formula	space group	system	expt.	method	result
rhombohedral BiAlO3	R3c	-	density = 8.201 g/cm³ (perovskite, from unit-cell volume)	r2SCAN+rVV10	density 8.58 g/cm³; energy above competing phases 30 meV/atom; cohesive energy 5.31 eV/atom
Sr2Pt2Ge	C2/c	-	-	r2SCAN	formation energy -0.93 eV per atom
MgZn3O4	I4/mmm	(100) surface	-	r2SCAN	ionization potential 4.94 eV
Fe2Co13	I4/mmm	-	-	r2SCAN	volume 11.1 Å³ per atom
LaMnB	P4/nmm	-	-	r2SCAN	formation energy -0.24 eV per atom
MnP-type rhodium germanide	-	-	-	PBEsol	net magnetic moment 0.00 μB per atom
Ce3CoGe3	Imm2	-	-	r2SCAN	net magnetic moment 0.39 μB per atom
CaRh5P3	Cmcm	(110) slab	-	r2SCAN	surface energy 1.50 J/m²